{"formula": "Cs₂PbO₃", "sg": "Cmcm, orthorhombic", "xc": "r2SCAN", "average frequency weighted by the Cs partial VDOS [cm-1]": 65, "average frequency weighted by the Pb partial VDOS [cm-1]": 125, "average frequency weighted by the O partial VDOS [cm-1]": 312}
{"formula": "LaAsO₃", "sg": "P2₁/m, monoclinic", "xc": "r2SCAN", "average frequency weighted by the La partial VDOS [cm-1]": 119, "average frequency weighted by the As partial VDOS [cm-1]": 258, "average frequency weighted by the O partial VDOS [cm-1]": 399}
{"formula": "Li4PbO4", "sg": "Cmcm", "xc": "r2SCAN", "average frequency weighted by the Li partial VDOS [cm-1]": 444, "average frequency weighted by the Pb partial VDOS [cm-1]": 120, "average frequency weighted by the O partial VDOS [cm-1]": 391}
{"formula": "PaOBr₃", "sg": "C2/m, monoclinic", "xc": "r²SCAN+rVV10", "average frequency weighted by the Pa partial VDOS [cm-1]": 129, "average frequency weighted by the O partial VDOS [cm-1]": 389, "average frequency weighted by the Br partial VDOS [cm-1]": 101}